With DFT-LDA, we obtain for the (0001) face of β-Si3N4 (5.9-Å-thick slab) an IP of 6.40 eV.
Calculations on the (010) face of α-Bi2O3 [P2_1/c] (12.1-Å-thick slab) with PBE+D4 (remark: doubtful: it includes the strain energy of another functional's geometry) yield a surface formation energy of 0.59 J/m^2.
With GGA-PBEsol, we obtain for NiO2 [I4/m] an average volume per atom of 10.4 Å³/atom.
Calculations on Al3B5N8 [Cm] with GGA-PBEsol yield an E_f of -1.09 eV atom⁻¹.